In3NP2 (space group P6_3mc) | PET-MAD-S 1.6 (machine-learned potential) | enthalpy of formation -0.14 eV atom⁻¹
LaPtSiN (space group P4/nmm) | optB88-vdW | enthalpy of formation -1.29 eV atom⁻¹
W4MoAl (space group P4/mmm) | GGA-PBEsol | enthalpy of formation 0.10 eV atom⁻¹
MnCuAl (space group P4/nmm) | SCAN (remark: doubtful: it includes the strain energy of another functional's geometry) | enthalpy of formation -0.18 eV atom⁻¹